Crystal, Symmetry, Functional, Volume per atom [Å^3/atom]
Ga3O6Y, I41/acd, DFT (r2SCAN), 11.3
Ac4Mn3NiO12, I41/a, r2SCAN+U, 12.4